Computed values

CuAl7 in C2/m, -3.6% biaxial strain in the (001) plane
functional: EAM (force field)
E(ε) − E(0): 33.81 meV atom⁻¹
mean in-plane stress (negative in compression): -10.21 GPa

zinc oxide, -1.2% uniaxial strain along [0001]
functional: DFT-LDA
E(ε) − E(0): 0.679 meV atom⁻¹
uniaxial normal stress (compression negative): -1.511 GPa

SnSi$_4$Ge$_5$ in Cm, -3% uniaxial strain along [001], other dimensions held
functional: r2SCAN meta-GGA
E(ε) − E(0): 11.75 meV atom⁻¹
uniaxial normal stress (compression negative): -5.460 GPa

h-boron nitride in P6$_3$/mmc, -3% uniaxial strain along [11-20], other dimensions held
functional: rev-vdW-DF2
E(ε) − E(0): 23.59 meV atom⁻¹
uniaxial normal stress (compression negative): -28.67 GPa

Ta$_4$WC$_5$ in I4/m, +4.5% uniaxial strain along [001], other dimensions held
functional: DFT (PBE)
remark: doubtful
E(ε) − E(0): 37.91 meV atom⁻¹

Sn3Si7 in R3m, -0.8% biaxial strain in the (0001) plane
functional: DFT-LDA
E(ε) − E(0): 1.633 meV atom⁻¹
mean in-plane stress (negative in compression): -1.434 GPa

MgZnO$_2$ in Pmn2$_1$, -1% biaxial strain in the (001) plane
functional: DFT (PBEsol)
E(ε) − E(0): 1.012 meV atom⁻¹
mean in-plane stress (negative in compression): -1.280 GPa

TaRuCo$_2$ in P4/mmm, +5.4% shear strain between [110] and [001]
functional: MACE-MPA-0 (machine-learned potential)
E(ε) − E(0): 18.11 meV atom⁻¹
σ$_{shear}$: 8.145 GPa

YTiZr$_2$ in P3m1, -1.5% biaxial strain in the (0001) plane
functional: PET-OMAD-S (machine-learned potential)
E(ε) − E(0): 4.671 meV atom⁻¹
mean in-plane stress (negative in compression): -2.265 GPa

Hg$_2$CdTe$_3$ in C2, -1.2% biaxial strain in the (001) plane
functional: DFT (PBE)
E(ε) − E(0): 1.009 meV atom⁻¹
mean in-plane stress (negative in compression): -0.350 GPa

La3Ni4Si4 in Immm, +1% biaxial strain in the (001) plane
functional: PET-MAD-S 1.6 (machine-learned potential)
E(ε) − E(0): 1.592 meV atom⁻¹
mean in-plane stress (negative in compression): 1.360 GPa

aluminum arsenate in P3$_1$21, -1.6% uniaxial strain along [0001]
functional: PET-OMat-S (machine-learned potential)
E(ε) − E(0): 0.813 meV atom⁻¹
uniaxial normal stress (compression negative): -1.138 GPa